DFT results

1. N replacing O in the TiN(001)/m-HfO₂(010)/TiN(001) stack with 7.5 additional O per square nanometre, 1.5 Å from the terminating plane of the electrode at interface 1, local bonding 1 Hf + 1 Ti, density per area 9.4×10¹³ cm⁻²: DFT (r2SCAN) (remark: one site in one model; includes a wider rearrangement of the stack; only its sign was checked against measurements) ΔΦB,n (> 0 when the effective work function increases) 0.05 eV
2. F on O's site in a stack of amorphous SiO2 between TiN(001) electrodes with 1.7 more O per nm², 2.0 Å from the electrode's outer plane at interface 1, at a site bonded to 2 Si + 1 Ti, 8.6×10¹³ per cm²: hybrid DFT (HSE06) (remark: one site in one model; only its sign was checked against measurements) ΔΦB,n (> 0 when the effective work function increases) 0.15 eV
3. O_N substitution in the TiN(001)/amorphous Al₂O₃/TiN(001) sandwich, 4.2 Å into the electrode, measured from interface 1, bonded to 6×Ti, 8.6×10¹³/cm²: LAK (remark: one site in one model; only its sign was checked against measurements) ΔΦB,n (> 0 when the effective work function increases) 0.03 eV
4. O interstitial in an W(110)/amorphous Al₂O₃/W(110) stack, in the electrode, 3.5 Å from interface 1, 8.8×10¹³ cm⁻²: hybrid DFT (HSE06) (remark: one site in one model; only its sign was checked against measurements) ΔΦB,n (> 0 when the effective work function increases) -0.02 eV
5. Cl on O's site in a stack of orthorhombic Hf0.5Zr0.5O2 between TiN(111) electrodes with 5.6 more O per nm², 1.5 Å from the electrode's outer plane at interface 1, at a site bonded to 2 Hf + 3 Ti, 6.3×10¹³ per cm²: DFT (r2SCAN) (remark: one site in one model; the oxide holds a little charge at the Fermi level; only its sign was checked against measurements) ΔΦB,n (> 0 when the effective work function increases) -0.05 eV
6. V_O in TiN(001)/m-ZrO₂(010)/TiN(001) with 5.5×10¹⁴ cm⁻² extra O, in m-ZrO₂, 4.2 Å from the outermost atomic plane of the electrode at interface 2, coordinated by 3 Zr, 9.2×10¹³ cm⁻²: LAK (remark: one site in one model; only its sign was checked against measurements) ΔΦB,n (> 0 when the effective work function increases) -0.35 eV
7. H replacing O in amorphous Al₂O₃ between molybdenum (110) electrodes, 0.9 Å from the terminating plane of the electrode at interface 1, local bonding 1 Al + 3 Mo, density per area 8.9×10¹³ cm⁻²: DFT-PBEsol (remark: one site in one model; the defect moves or rebonds away from this site; includes a wider rearrangement of the stack; another form of the defect shifts it differently; only its sign was checked against measurements) ΔΦB,n (> 0 when the effective work function increases) -0.11 eV
8. V_O in a monoclinic-HfO₂(010) stack between Mo(110) electrodes, 2.2 Å from the terminating plane of the electrode at interface 2, local bonding 2 Hf + 1 Mo, density per area 9.4×10¹³ cm⁻²: LAK (remark: one site in one model; only its sign was checked against measurements) ΔΦB,n (> 0 when the effective work function increases) -0.02 eV
9. O interstitial in an W(110)/amorphous HfO₂/W(110) stack, N = 8.8×10¹³ cm⁻², 2.2 Å from the electrode's outermost plane at interface 2: hybrid DFT (HSE06) (remark: one site in one model; includes another atom's leaving its site; includes a wider rearrangement of the stack; another form of the defect shifts it differently; only its sign was checked against measurements) ΔΦB,n (> 0 when the effective work function increases) 0.13 eV
10. La replacing Hf in amorphous HfO₂ between platinum (111) electrodes, interface 1, 2.6 Å from the electrode's outermost plane, site with 6 O neighbours, 9.9×10¹³ per cm²: hybrid DFT (HSE06) (remark: one site in one model; includes another atom's leaving its site; includes a wider rearrangement of the stack; another form of the defect shifts it differently; run without spin; only its sign was checked against measurements) ΔΦB,n (> 0 when the effective work function increases) -0.01 eV
11. an N vacancy in a stack of monoclinic HfO2(001) between TaN(001) electrodes, 4.2 Å inside the electrode from interface 1, at a site bonded to 6 Ta, 7.5×10¹³ per cm²: LAK (remark: one site in one model; only its sign was checked against measurements) ΔΦB,n (> 0 when the effective work function increases) -0.02 eV
12. oxygen vacancy in Pt(111)/a-SiO₂/Pt(111) stack, 1.7 Å from the terminating plane of the electrode at interface 2, local bonding 2 Pt + 1 Si, density per area 9.9×10¹³ cm⁻²: DFT-PBEsol (remark: one site in one model; includes a wider rearrangement of the stack; another form of the defect shifts it differently; only its sign was checked against measurements) ΔΦB,n (> 0 when the effective work function increases) -0.19 eV
13. C vacancy in a stack of amorphous HfO2 between Ti3AlC(001) electrodes, 2.0 Å into the electrode, measured from interface 1, bonded to 6×Ti, 7.2×10¹³/cm²: DFT-PBEsol (remark: one site in one model; the oxide holds a little charge at the Fermi level; only its sign was checked against measurements) ΔΦB,n (> 0 when the effective work function increases) 0.00 eV
14. interstitial H in a stack of orthorhombic Hf0.5Zr0.5O2 between W(001) electrodes, 3.0 Å inside the electrode from interface 1, 7.5×10¹³ per cm²: LAK (remark: one site in one model; only its sign was checked against measurements) ΔΦB,n (> 0 when the effective work function increases) 0.00 eV
15. O_N substitution in the TiN(001)/amorphous Ta₂O₅/TiN(001) sandwich, electrode plane in contact with the oxide, interface 1, first shell of 1 Ta + 5 Ti, defect coverage 8.6×10¹³ cm⁻²: hybrid DFT (HSE06) (remark: one site in one model; the oxide holds a little charge at the Fermi level; only its sign was checked against measurements) ΔΦB,n (> 0 when the effective work function increases) -0.21 eV
16. Mg on Al's site in a stack of amorphous Al2O3 between Ru(0001) electrodes, 2.4 Å from the electrode's outer plane at interface 1, at a site bonded to 3 O + 2 Ru, 10.5×10¹³ per cm²: hybrid DFT (HSE06) (remark: one site in one model; run without spin; only its sign was checked against measurements) ΔΦB,n (> 0 when the effective work function increases) 0.29 eV
17. F_O substitution in the W(110)/amorphous SiO₂/W(110) sandwich containing 1.8 extra O per nm², 3.0 Å from the terminating plane of the electrode at interface 1, local bonding 1 Si + 2 W, density per area 8.8×10¹³ cm⁻²: LAK (remark: one site in one model; the defect moves or rebonds away from this site; includes a wider rearrangement of the stack; only its sign was checked against measurements) ΔΦB,n (> 0 when the effective work function increases) 0.18 eV